r²SCAN+rVV10 predicts that an isolated Zn adatom at the A-type step (square microfacet) of Ir(111) (remark: this method missed its lab check on barriers) has a hopping barrier on the upper terrace of 0.136 eV, a hopping barrier along the step's foot of 0.647 eV, a barrier for descending the step by a hop, from its upper edge of 0.075 eV and a Ehrlich-Schwoebel barrier by a hop (descent saddle less terrace saddle) of -0.048 eV. DFT-PBEsol predicts that a single Fe adatom at a close-packed step of Mo(110) (remark: the same calculation in r2SCAN+rVV10 missed its lab check on barriers) has a hopping barrier on the upper terrace of 0.489 eV, a hopping barrier along the step's foot of 0.504 eV, a barrier for descending the step by a hop, from its upper edge of 1.030 eV, a Ehrlich-Schwoebel barrier by a hop (descent saddle less terrace saddle) of 0.811 eV, a barrier for descending the step by exchange, from its upper edge of 0.744 eV and a Ehrlich-Schwoebel barrier by exchange (descent saddle less terrace saddle) of 0.525 eV.